{"compound": "free-standing (101) slab of tetragonal (P42/nmc) ZrO2 with 6 cation layers", "system": "3.6 × 3.6 × 5.2 Å cell setting, adsorbate-free, 2 Zr-site Dy dopant(s) and 1 vacant O site(s) per 45 Å² cell, dopants at mid-thickness", "method": "r²SCAN+rVV10", "remark": "not checked against measurements; the doped film is only metastable", "mean effective coordination number of Dy": 7.6, "mean bond length of Dy [Å]": 2.325, "mean Bader charge of Dy [e]": 2.13, "shortest distance from Dy to Dy [Å]": 3.58, "shortest distance from Dy to O vacancy [Å]": 4.04, "mean change in the bond vectors far from the dopants [Å]": 0.12}
{"compound": "ceria (CeO2)", "space_group": "Fm-3m", "system": "Fe interstitial defect (Fe_i)", "method": "r²SCAN with HSE06 band edges", "remark": "a lower state may be missing; such peaks were too low in GaN", "emission peak if radiative (hole capture at charge +1) [eV]": 1.47}
{"compound": "reaction SiH2I2* → SiH2I* + I* on Ni-terminated δ-Ni2Si(100) (axes b < a < c) precovered with 5.7 I per nm²", "system": "surface cell area 1.05 nm²", "method": "rev-vdW-DF2", "remark": "not checked against measurements; an adsorbed state may be short-lived", "reaction energy (each species adsorbed separately) [eV]": -0.25}
{"compound": "amorphous oxide with a metal composition of In:Ga:Zn = 2:1:3", "system": "O atom (neighbours Zn at 2.07 Å (which has 4 O), In at 2.12 Å (6 O), In at 2.12 Å (6 O), Zn at 2.18 Å (4 O), Zn at 2.40 Å (5 O); 2.4 Å from the defect) at an O vacancy with one H 2.6 Å away (charge -1; as H on metal; the missing O was bonded to 3 In and 1 Zn; the metals nearest to the vacant site are In at 1.8 Å, Zn at 2.3 Å, In at 2.3 Å, In at 2.6 Å and Zn at 2.8 Å)", "method": "HSE06 on r²SCAN geometries", "remark": "such values missed their lab check; a learned potential made the glass; it may ionize in a larger cell; metals trap two of the electrons, and in HSE06 such forms are almost never as stable as charge +1; the sign means little, as η is near 1", "quadrupole coupling C_Q of ¹⁷O [MHz]": 2.62, "field-gradient asymmetry η": 0.87}
{"compound": "a-In-Zn-O (cation ratio In:Zn = 1:1)", "system": "In atom (bonded to 5 O and 1 H; to 6 O without the defect; 2.08 Å from the defect) at an O vacancy holding two H (charge 0; as two H on metals; the missing O was bonded to 2 In and 2 Zn; nearest metals Zn at 2.0 Å, In at 2.1 Å, Zn at 2.5 Å, In at 2.7 Å and In at 3.4 Å)", "method": "HSE06 on r²SCAN geometries", "remark": "such values missed their lab check, which had only other elements; a learned potential made the glass; the structure isn't a minimum in HSE06", "quadrupole coupling C_Q of ¹¹⁵In [MHz]": 222}
{"compound": "Al(CH2CHCH2)I2* → Al(CH2CHCH2)I* + I* on the Al-terminated Ni2Al3(10-11) surface", "method": "RPBE//rev-vdW-DF2", "remark": "this method puts whole depositions too far uphill", "reaction energy (each species adsorbed separately) [eV]": -0.49}
{"compound": "m-ZrO2", "system": "N interstitial defect (N_i), net magnetization 1 μB (q = 0), 0 μB (q = -1), metastable geometry for q = 0", "method": "HISS", "remark": "one charge is never the lowest (negative U); such values missed their lab check", "relaxation energy (charge 0, from the geometry of charge -1) [eV]": 1.66, "Huang Rhys factor (charge 0, from the geometry of charge -1)": 45, "effective phonon energy (charge 0, along the 0/-1 configuration coordinate) [meV]": 33, "relaxation energy (charge -1, from the geometry of charge 0) [eV]": 1.65, "Huang Rhys factor (charge -1, from the geometry of charge 0)": 37, "effective phonon energy (charge -1, along the 0/-1 configuration coordinate) [meV]": 40}
{"compound": "chlorine interfacial diffusion at the coincidence-lattice interface of Cu(111) against Si3N4(0001) in its β phase", "system": "lattices matched 9:1 by surface cells, in-plane rotation 0°, Si3N4 lattice strained to fit by -0.3% and -0.3%", "method": "RPBE", "remark": "the same calculation in r2SCAN missed its lab check; an idealized interface; may depend on the cell's width", "activation energy in the easiest direction minus the bulk's [eV]": 0.24, "activation energy in the easiest direction minus the bulk's, plus the segregation energy [eV]": -1.54}
{"compound": "CH3-passivated Si(111) with one CH3 per outermost Si atom", "system": "etch step (*Si)3Si(CH3) + HF(g) + H2O(g) → (*Si)2SiF(CH3) + *SiH + H2O(g) (HF breaking the Si-Si back bond, with H2O as the proton's relay), 1.15 nm² surface cell", "method": "RPBE//r²SCAN+rVV10", "remark": "not checked against measurements; a better way to the gas may need less", "desorption energy of the gaseous product [eV]": -0.04}
{"compound": "free-standing rock-salt (Fm-3m) AlN(100) slab with 8 cation layers", "system": "2×2 lateral supercell (A = 32 Å²), top and bottom surfaces each carrying 2 H2O", "method": "r²SCAN+rVV10", "remark": "not checked against measurements; it may have no barrier to the lower form; only metastable", "mean cation Bader charge in cation layer 1 (counted from the surface, mean of both faces) [e]": 2.44, "mean cation Bader charge in cation layer 2 (counted from the surface, mean of both faces) [e]": 2.47, "mean cation Bader charge in cation layer 3 (counted from the surface, mean of both faces) [e]": 2.47, "mean cation Bader charge in cation layer 4 (counted from the surface, mean of both faces) [e]": 2.47}
{"compound": "reaction Ir(C2H4)2(Cp)* → Ir(C2H4)(Cp)* + C2H4* on Ir(211) precovered with 5.5 H per nm²", "system": "surface cell area 1.82 nm²", "method": "harmonic transition-state theory on RPBE//rev-vdW-DF2", "remark": "may be too fast, as any rise to the separated fragments isn't counted", "log10 of the reaction probability per collision from the gas (300 °C, if the layer doesn't block it)": -6.9}
{"compound": "amorphous oxide with a metal composition of In:Ga:Zn = 2:1:2", "system": "O atom (neighbours Ga at 1.86 Å (which has 5 O), Zn at 2.01 Å (4 O), In at 2.08 Å (5 O)), quenched structure 5, no defects", "method": "HSE06 ΔSCF on r²SCAN geometries", "remark": "not checked against measurements; a learned potential made the glass", "core-level O 1s binding-energy shift (relative to its element's mean in the defect-free film) [eV]": -0.17}
{"compound": "the reaction cyclo[CH2CH2CH2CH2CH2]* → cyclo[CH2CH2CH2CH2CH]* + H* on Al-terminated NiAl(100)", "method": "optB88-vdW//rev-vdW-DF2", "remark": "not checked against measurements", "reaction energy (each species adsorbed separately) [eV]": -0.67}
{"compound": "amorphous Ga2O3", "system": "O atom (bonded to 3 Ga; 3.93 Å from the defect) at interstitial H (charge -1; as a hydroxyl; nearest metals Ga at 2.3 Å, Ga at 2.3 Å, Ga at 2.4 Å, Ga at 2.5 Å and Ga at 2.9 Å)", "method": "HSE06 on r²SCAN geometries", "remark": "such values missed their lab check; a learned potential made the glass; metals trap two of the electrons; includes a lasting rearrangement of the glass", "quadrupole coupling C_Q of ¹⁷O [MHz]": 5.83}
{"compound": "O vacancy near the interface of SiO2 on Si3N4 (model 2)", "system": "d = 4.2 Å from interface 1 into a-SiO2, local coordination 2 × Si", "method": "HSE06", "remark": "one site in one model; this method missed its lab check", "isotropic Si-29 hyperfine coupling of the atom with the most spin (charge state +1) [MHz]": -1084.7}
{"compound": "the second intermediate in the aqueous cleavage of the Si-Si bond of SiF3-SiH2OH (a cluster model of silicon) by water", "system": "3 further explicit waters, in pure water, associative path; at this point: with the bond broken and a new group on the center", "method": "B3LYP-D4/C-PCM", "Si-Si distance (bond to the leaving group) [Å]": 4.444, "Si-O distance (new bond) [Å]": 1.580, "angle between the new bond and the bond to the leaving group [degrees]": 79}